Within DFT-PBEsol, Ba4SrPbCa2Se6S2 (P1) is found to have an energy of mixing from Ba2SrCaSe3S and Ba2PbCaSe3S in the P1 structure of 0.506 meV/atom.